With DFT-r2SCAN, we obtain for rhombohedral Zr2Al3Ni in R-3m, rhombohedral (cell parameters taken from Zr2Fe3Ni) an average nearest-neighbor distance of 2.627 angstrom and an average of the 6 shortest interatomic distances from the Al site of 2.491 angstrom.
With GFN1-xTB (tight binding), we obtain for orthorhombic Si5Ge4Sn in Imm2, orthorhombic a polycrystalline shear modulus in the Voigt-Reuss-Hill approximation of 35.23 GPa, a VRH Young's modulus of 91.63 GPa, a ν (Hill average) of 0.300, an empirically predicted hardness HV of 5.320 GPa, a longitudinal acoustic velocity (polycrystalline average) of 5.667 km/s and a polycrystalline transverse sound velocity of 3.027 km/s.
Calculations on tetragonal HfTiN2O in I4mm, tetragonal with B3PW91 yield a volume of 16 Å³ per atom.
Calculations on monoclinic Mg2Ge2P3As in C2, monoclinic with DFT-r2SCAN yield a bulk modulus K of 68 GPa.
Calculations on 4H-germanium carbide (-3% [0001] uniaxial strain) with r2SCAN+D3(BJ)-ATM yield a harmonic mean of the directional hole effective masses of 0.377 m0, an E_strain of 16.68 meV per atom and a uniaxial stress σ (positive in tension) of -15.14 GPa.
With DFT-r2SCAN, we obtain for Ti2NbSiGe5 in C2 a cell length a of 4.904 angstrom, a b lattice parameter of 8.472 angstrom, a unit cell dimension c of 6.759 angstrom, a density of 6.858 g cm⁻³, an average nearest-neighbor distance of 2.642 angstrom and a β angle of the conventional unit cell of 90.05 °.
With DFT-HSE06, we obtain for triclinic Li2AlGaSe2Te2 in P1, triclinic a calculated direct band gap of 1.501 eV.
Calculations on Mg4PdHg2 in R-3m with DFT (LDA) yield an electronic DOS in a window of about ±0.2 eV centered on the Fermi energy of 0.307 states/eV per atom.